First-principles data

formula	system	functional	remark	result
an O vacancy near the interface of amorphous HfO2 on amorphous In3GaZn2O8	1.7 Å into the amorphous In3GaZn2O8 from interface 1, at a site bonded to 1 Ga + 2 In + 1 Zn	HSE06	one site in one model; the glass itself may hold the carrier; a nearby site is lower; a lower state of another sort isn't counted; a lower structure may be missing; this method missed its lab check	(+2/0) charge transition level above the a-In3GaZn2O8 VBM 1.84 eV; CTL (+2/0) depth below the a-In3GaZn2O8 CBM 0.43 eV; (+2/0) charge transition level above the a-HfO2 VBM 2.18 eV; CTL (+2/0) depth below the a-HfO2 CBM 3.37 eV
a-Al2O3/a-In3GaZn2O8 interface with a nearby oxygen vacancy	distance from interface 1 into the amorphous Al2O3: 0.4 Å	TASK	one site in one model; one charge is only metastable; a lower structure may be missing; the same calculation in HSE06 missed its lab check	(+2/+1) charge transition level above the a-In3GaZn2O8 VBM 4.54 eV; (+2/0) charge transition level above the a-In3GaZn2O8 VBM 3.31 eV